Calculated properties

We ran HISS on one added water molecule (whole or as two hydroxyls) in amorphous Ga-Zn oxide (Ga:Zn = 1:2) (at a site beside a void where it rests at charge 0 as two hydroxyls, with O bonded to Ga at 1.87 Å, Zn at 1.98 Å, and O bonded to Zn at 1.95 Å, Zn at 2.03 Å, Zn at 2.05 Å) (remark: a learned potential made the glass; not checked against measurements, and a related check on crystals missed; one site in one model; includes a lasting rearrangement of the glass) and found that its energy as two hydroxyls less that as the whole molecule is -0.80 eV. When an H2O impurity (one molecule, intact or as two OH) in amorphous 2:1:2 In-Ga-Zn oxide (at a site beside a void where it rests at charge 0 as two hydroxyls, with O bonded to In at 2.11 Å, In at 2.22 Å, and O bonded to Ga at 1.85 Å, In at 2.16 Å) is calculated with DD-PBE0 (remark: a learned potential made the glass; not checked against measurements, and a related check on crystals missed; one site in one model), the energy as two hydroxyls less that as the whole molecule is -0.34 eV. We ran HSE06 on an H2O impurity (one molecule, intact or as two OH) in amorphous 5:1:6 In-Ga-Zn oxide (at a site beside a void where it rests at charge 0 as two hydroxyls, with O bonded to In at 2.16 Å, In at 2.23 Å, Zn at 2.42 Å, and O bonded to In at 2.17 Å, Zn at 2.19 Å, In at 2.25 Å) (remark: a learned potential made the glass; not checked against measurements, and a related check on crystals missed; one site in one model; includes a lasting rearrangement of the glass) and found that its energy as two hydroxyls less that as the whole molecule is -0.84 eV. We ran HISS on a-In2O3 containing one excess H2O as molecular water or two hydroxyls (sites beside voids, averaged) (remark: a learned potential made the glass; not checked against measurements, and a related check on crystals missed) and found that its energy as two hydroxyls less that as the whole molecule is -0.56 eV. We ran HSE06 (relaxed in HSE06) on one added water molecule (whole or as two hydroxyls) in amorphous In-Ga-Zn oxide (In:Ga:Zn = 1:1:2) (at a site beside a void where it rests at charge 0 as two hydroxyls, with O bonded to Ga at 1.88 Å, In at 2.18 Å, and O bonded to Zn at 1.99 Å, Ga at 2.06 Å, Zn at 2.09 Å) (remark: a learned potential made the glass; not checked against measurements, and a related check on crystals missed; one site in one model) and found that its energy as two hydroxyls less that as the whole molecule is -0.39 eV. When one added water molecule (whole or as two hydroxyls) in amorphous InGaZnO4 of low density (4.75 g/cm³) (at a site beside a void where it rests at charge 0 as two hydroxyls, with O bonded to Ga at 1.89 Å, Ga at 2.19 Å, and O bonded to Zn at 1.88 Å, In at 2.20 Å) is calculated with r2SCAN (remark: a learned potential made the glass; not checked against measurements, and a related check on crystals missed; one site in one model; includes a lasting rearrangement of the glass), the energy as two hydroxyls less that as the whole molecule is -0.36 eV. When one added water molecule (whole or as two hydroxyls) in amorphous Ga-Zn oxide (Ga:Zn = 1:1) (at a site beside a void where it rests at charge 0 as two hydroxyls, with O bonded to Zn at 2.10 Å, Zn at 2.16 Å, Ga at 2.16 Å, and O bonded to Ga at 1.88 Å, Zn at 2.17 Å, Zn at 2.44 Å) is calculated with DD-PBE0 (remark: a learned potential made the glass; not checked against measurements, and a related check on crystals missed; one site in one model), the energy as two hydroxyls less that as the whole molecule is -0.39 eV. We ran HSE06 on an H2O impurity (one molecule, intact or as two OH) in amorphous 4:1:1 In-Ga-Zn oxide (at a site beside a void where it rests at charge 0 as two hydroxyls, with O bonded to Ga at 1.86 Å, In at 2.19 Å, and O bonded to Zn at 2.10 Å, In at 2.25 Å, In at 2.27 Å) (remark: a learned potential made the glass; not checked against measurements, and a related check on crystals missed; one site in one model) and found that its energy as two hydroxyls less that as the whole molecule is -0.58 eV. We ran r2SCAN on one added water molecule (whole or as two hydroxyls) in amorphous In-Ga-Zn oxide (In:Ga:Zn = 3:1:2) (at a site beside a void where it rests at charge 0 as two hydroxyls, with O bonded to In at 2.19 Å, In at 2.21 Å, In at 2.27 Å, and O bonded to Zn at 2.03 Å, In at 2.10 Å) (remark: a learned potential made the glass; not checked against measurements, and a related check on crystals missed; one site in one model; includes a lasting rearrangement of the glass) and found that its energy as two hydroxyls less that as the whole molecule is -1.07 eV. When one added water molecule (whole or as two hydroxyls) in amorphous In-Ga-Zn oxide (In:Ga:Zn = 10:1:1) (at a site beside a void where it rests at charge 0 as two hydroxyls, with O bonded to In at 2.12 Å, In at 2.29 Å, In at 2.30 Å, and O bonded to In at 2.09 Å, In at 2.14 Å) is calculated with HSE06 (relaxed in HSE06) (remark: a learned potential made the glass; not checked against measurements, and a related check on crystals missed; one site in one model), the energy as two hydroxyls less that as the whole molecule is -0.30 eV. We ran DD-PBE0 on one added water molecule (whole or as two hydroxyls) in amorphous In-Ga-Zn oxide (In:Ga:Zn = 2:3:1) (at a site beside a void where it rests at charge 0 as two hydroxyls, with O bonded to Ga at 1.85 Å, Ga at 2.09 Å, and O bonded to Ga at 1.91 Å, Zn at 2.09 Å) (remark: a learned potential made the glass; not checked against measurements, and a related check on crystals missed; one site in one model) and found that its energy as two hydroxyls less that as the whole molecule is -0.60 eV. When one added water molecule (whole or as two hydroxyls) in amorphous In-Zn oxide (In:Zn = 1:3) (at a site beside a void where it rests at charge 0 as two hydroxyls, with O bonded to Zn at 1.96 Å, Zn at 2.08 Å, Zn at 2.48 Å, and O bonded to Zn at 2.07 Å, In at 2.16 Å, Zn at 2.37 Å) is calculated with HSE06 (remark: a learned potential made the glass; not checked against measurements, and a related check on crystals missed; one site in one model), the energy as two hydroxyls less that as the whole molecule is -0.58 eV. When an H2O impurity (one molecule, intact or as two OH) in amorphous 2:1:1 In-Ga-Zn oxide (at a site beside a void where it rests at charge 0 as two hydroxyls, with O bonded to In at 2.15 Å, In at 2.18 Å, In at 2.45 Å, and O bonded to Zn at 1.95 Å, In at 2.11 Å) is calculated with HSE06 (remark: a learned potential made the glass; not checked against measurements, and a related check on crystals missed; one site in one model), the energy as two hydroxyls less that as the whole molecule is -0.33 eV. When an H2O impurity (one molecule, intact or as two OH) in amorphous 1:3:6 In-Ga-Zn oxide (at a site beside a void where it rests at charge 0 as two hydroxyls, with O bonded to Zn at 1.96 Å, Zn at 2.01 Å, Zn at 2.08 Å, and O bonded to Zn at 1.96 Å, Zn at 1.97 Å) is calculated with HSE06 (relaxed in HSE06) (remark: a learned potential made the glass; not checked against measurements, and a related check on crystals missed; one site in one model), the energy as two hydroxyls less that as the whole molecule is -0.57 eV. We ran DD-PBE0 on an H2O impurity (one molecule, intact or as two OH) in amorphous 2:1:3 In-Ga-Zn oxide (at a site beside a void where it rests at charge 0 as two hydroxyls, with O bonded to Ga at 2.02 Å, In at 2.12 Å, and O bonded to Ga at 1.89 Å, Zn at 2.06 Å, In at 2.43 Å) (remark: a learned potential made the glass; not checked against measurements, and a related check on crystals missed; one site in one model) and found that its energy as two hydroxyls less that as the whole molecule is -0.55 eV. When one added water molecule (whole or as two hydroxyls) in amorphous In-Ga oxide (In:Ga = 3:1) (at a site beside a void where it rests at charge 0 as two hydroxyls, with O bonded to Ga at 1.95 Å, In at 2.14 Å, In at 2.30 Å, and O bonded to Ga at 1.88 Å, In at 2.24 Å) is calculated with DD-PBE0 (remark: a learned potential made the glass; not checked against measurements, and a related check on crystals missed; one site in one model; includes a lasting rearrangement of the glass), the energy as two hydroxyls less that as the whole molecule is -0.85 eV. When one added water molecule (whole or as two hydroxyls) in amorphous In-Zn oxide (In:Zn = 5:1) (at a site beside a void where it rests at charge 0 as two hydroxyls, with O bonded to In at 2.23 Å, In at 2.32 Å, In at 2.50 Å, and O bonded to In at 2.14 Å, In at 2.31 Å, In at 2.41 Å) is calculated with r2SCAN (remark: a learned potential made the glass; not checked against measurements, and a related check on crystals missed; one site in one model), the energy as two hydroxyls less that as the whole molecule is -0.32 eV. We ran r2SCAN on one added water molecule (whole or as two hydroxyls) in amorphous Ga-Zn oxide (Ga:Zn = 1:5) (at a site beside a void where it rests at charge 0 as two hydroxyls, with O bonded to Ga at 1.83 Å, Zn at 1.89 Å, and O bonded to Zn at 1.97 Å, Zn at 2.07 Å) (remark: a learned potential made the glass; not checked against measurements, and a related check on crystals missed; one site in one model; includes a lasting rearrangement of the glass) and found that its energy as two hydroxyls less that as the whole molecule is -0.04 eV. We ran HISS on a-Ga2O3 containing one excess H2O as molecular water or two hydroxyls (at a site beside a void where it rests at charge 0 as two hydroxyls, with O bonded to Ga at 1.90 Å, Ga at 1.97 Å, and O bonded to Ga at 1.91 Å, Ga at 2.02 Å) (remark: a learned potential made the glass; not checked against measurements, and a related check on crystals missed; one site in one model) and found that its energy as two hydroxyls less that as the whole molecule is -0.45 eV. When one added water molecule (whole or as two hydroxyls) in amorphous In-Zn oxide (In:Zn = 1:1) (at a site beside a void where it rests at charge 0 as two hydroxyls, with O bonded to Zn at 1.95 Å, Zn at 2.12 Å, In at 2.15 Å, and O bonded to Zn at 2.01 Å, Zn at 2.14 Å, Zn at 2.23 Å) is calculated with r2SCAN (remark: a learned potential made the glass; not checked against measurements, and a related check on crystals missed; one site in one model; includes a lasting rearrangement of the glass), the energy as two hydroxyls less that as the whole molecule is -0.32 eV. When an H2O impurity (one molecule, intact or as two OH) in amorphous 5:1:3 In-Ga-Zn oxide (at a site beside a void where it rests at charge 0 as two hydroxyls, with O bonded to In at 2.15 Å, In at 2.31 Å, and O bonded to Zn at 2.25 Å, In at 2.35 Å, In at 2.42 Å) is calculated with DD-PBE0 (remark: a learned potential made the glass; not checked against measurements, and a related check on crystals missed; one site in one model; includes a lasting rearrangement of the glass), the energy as two hydroxyls less that as the whole molecule is -1.21 eV. We ran HSE06 (relaxed in HSE06) on an H2O impurity (one molecule, intact or as two OH) in amorphous 1:1:4 In-Ga-Zn oxide (at a site beside a void where it rests at charge 0 as two hydroxyls, with O bonded to In at 2.12 Å, In at 2.23 Å, and O bonded to Zn at 1.97 Å, In at 2.20 Å, Zn at 2.43 Å) (remark: a learned potential made the glass; not checked against measurements, and a related check on crystals missed; one site in one model; includes a lasting rearrangement of the glass) and found that its energy as two hydroxyls less that as the whole molecule is -0.57 eV. When an H2O impurity (one molecule, intact or as two OH) in amorphous 1:4:1 In-Ga-Zn oxide (at a site beside a void where it rests at charge 0 as two hydroxyls, with O bonded to Ga at 1.84 Å, Zn at 2.09 Å, and O bonded to In at 2.21 Å, In at 2.26 Å, In at 2.44 Å) is calculated with r2SCAN (remark: a learned potential made the glass; not checked against measurements, and a related check on crystals missed; one site in one model), the energy as two hydroxyls less that as the whole molecule is -0.85 eV. When one added water molecule (whole or as two hydroxyls) in amorphous In-Ga oxide (In:Ga = 1:2) (sites beside voids, averaged) is calculated with HSE06 (remark: a learned potential made the glass; not checked against measurements, and a related check on crystals missed), the energy as two hydroxyls less that as the whole molecule is -0.79 eV. When one added water molecule (whole or as two hydroxyls) in amorphous Ga-Zn oxide (Ga:Zn = 5:1) (at a site beside a void where it rests at charge 0 as two hydroxyls, with O bonded to Ga at 1.93 Å, Ga at 2.11 Å, Ga at 2.11 Å, and O bonded to Ga at 1.93 Å, Ga at 1.97 Å) is calculated with r2SCAN (remark: a learned potential made the glass; not checked against measurements, and a related check on crystals missed; one site in one model), the energy as two hydroxyls less that as the whole molecule is -0.24 eV. When an H2O impurity (one molecule, intact or as two OH) in amorphous 3:2:1 In-Ga-Zn oxide (at a site beside a void where it rests at charge 0 as two hydroxyls, with O bonded to Ga at 1.85 Å, In at 2.07 Å, and O bonded to Ga at 1.98 Å, In at 2.22 Å, In at 2.53 Å) is calculated with HSE06 (remark: a learned potential made the glass; not checked against measurements, and a related check on crystals missed; one site in one model), the energy as two hydroxyls less that as the whole molecule is -0.60 eV. We ran HSE06 (relaxed in HSE06) on one added water molecule (whole or as two hydroxyls) in amorphous In-Ga-Zn oxide (In:Ga:Zn = 4:2:3) (at a site beside a void where it rests at charge 0 as two hydroxyls, with O bonded to In at 2.21 Å, In at 2.24 Å, Zn at 2.44 Å, and O bonded to In at 2.17 Å, In at 2.21 Å) (remark: a learned potential made the glass; not checked against measurements, and a related check on crystals missed; one site in one model) and found that its energy as two hydroxyls less that as the whole molecule is -0.36 eV. We ran HSE06 (relaxed in HSE06) on one added water molecule (whole or as two hydroxyls) in amorphous In-Zn oxide (In:Zn = 2:1) (at a site beside a void where it rests at charge 0 as two hydroxyls, with O bonded to Zn at 1.94 Å, In at 2.18 Å, Zn at 2.23 Å, and O bonded to Zn at 2.20 Å, In at 2.20 Å, In at 2.21 Å) (remark: a learned potential made the glass; not checked against measurements, and a related check on crystals missed; one site in one model) and found that its energy as two hydroxyls less that as the whole molecule is -0.44 eV. We ran HSE06 (relaxed in HSE06) on one added water molecule (whole or as two hydroxyls) in amorphous In-Ga-Zn oxide (In:Ga:Zn = 1:2:1) (mean over sites beside voids) (remark: a learned potential made the glass; not checked against measurements, and a related check on crystals missed) and found that its energy as two hydroxyls less that as the whole molecule is -0.54 eV. We ran HSE06 on one added water molecule (whole or as two hydroxyls) in amorphous In-Ga oxide (In:Ga = 1:1) (at a site beside a void where it rests at charge 0 as two hydroxyls, with O bonded to In at 2.16 Å, In at 2.16 Å, Ga at 2.17 Å, and O bonded to Ga at 2.09 Å, In at 2.18 Å) (remark: a learned potential made the glass; not checked against measurements, and a related check on crystals missed; one site in one model) and found that its energy as two hydroxyls less that as the whole molecule is -0.07 eV. When one added water molecule (whole or as two hydroxyls) in amorphous Ga-Zn oxide (Ga:Zn = 2:1) (at a site beside a void where it rests at charge 0 as a whole molecule, with O bonded to Zn at 2.14 Å) is calculated with HSE06 (relaxed in HSE06) (remark: a learned potential made the glass; not checked against measurements, and a related check on crystals missed; one site in one model; includes a lasting rearrangement of the glass), the energy as two hydroxyls less that as the whole molecule is -0.01 eV.